With r²SCAN+rVV10, we obtain for 1L-WSe2 on polar 1L-In2S3 (α-In2Se3 type) (2×2 on √3×√3 cells at 30° twist, polar layer strained to fit, change on reversing P from away from WSe2 to toward it) (remark: not checked against measurements; rough, as the gap is nearly or fully closed) a change in the electrostatic potential step (vacuum above minus below) of 3.067 V.